Computed values

| crystal | method | remark | thermochemical threshold energy at 0 K [eV] |
|---|---|---|---|
| gas-phase dissociative ionization e⁻ + LaCp2(SH) → LaCp(SH)⁺ + Cp + 2 e⁻ | PBE0-D3(BJ)//ωB97X-D3(BJ) | not checked against measurements | 9.33 |